Calculated properties

Compound; Case; Method; Remark; Result
4-atom Ta cluster on the hydroxylated α-Al2O3(0001) surface (bridging OH density 15.3 nm⁻²); most stable of the structures adsorbed flat; r2SCAN+rVV10; the flat form isn't level; "shortest Ta-Ta distance within the cluster 2.39 Å; shortest distance to a surface O atom 2.17 Å; net Bader charge on the cluster 0.39 e; net Hirshfeld spin moment on the cluster 0.0 μB; adhesion energy against the free cluster frozen in this shape (positive if bound) 3.29 eV"
Ta_3 cluster supported on a MoS2 monolayer; most stable of the structures adsorbed flat; r2SCAN+rVV10; -; "shortest Ta-Ta distance within the cluster 2.71 Å; shortest distance to a surface S atom 2.31 Å; net Bader charge on the cluster 2.58 e; net Hirshfeld spin moment on the cluster 0.6 μB; adhesion energy against the free cluster frozen in this shape (positive if bound) 7.18 eV"
3-atom Ta cluster on bare θ-TaN(0001), ending in Ta; most stable of the structures adsorbed flat; PBEsol; -; "shortest Ta-Ta distance within the cluster 2.63 Å; shortest distance to a surface Ta atom 2.67 Å; net Bader charge on the cluster -0.30 e; net Hirshfeld spin moment on the cluster 0.0 μB; adhesion energy against the free cluster frozen in this shape (positive if bound) 13.92 eV"
5-atom tantalum cluster on the (111) surface of aluminum; lowest in energy among the heaped or upright isomers; r2SCAN+rVV10; -; "shortest Ta-Ta distance within the cluster 2.54 Å; shortest distance to a surface Al atom 2.56 Å; net Hirshfeld spin moment on the cluster 0.4 μB; adhesion energy against the free cluster frozen in this shape (positive if bound) 10.51 eV"